Calculated properties

| Crystal | Case | Theory | Remark | net growth per cycle (GPC) of Cu at 200 °C [atoms/nm²] | net growth per cycle (GPC) of Cu at 300 °C [atoms/nm²] |
|---|---|---|---|---|---|
| thermal ALD cycle [CuI]3/purge/O2/purge/H2/purge for Cu growth on Cu(111) | doses: 10 Pa for 2 s then 100 Pa for 10 s then 100 Pa for 10 s, with 5 s purges | a mean-field microkinetic model on rev-vdW-DF2 (worse than guessing on published processes) | this model missed its lab check; growth may be false or begin too cold, as the functionals may put it too far downhill; saturation is unsure, as dense layers rebuild the surface; by-products leave only because the model's crowding weakens their binding; self-limited growth | 5.3 | 5.3 |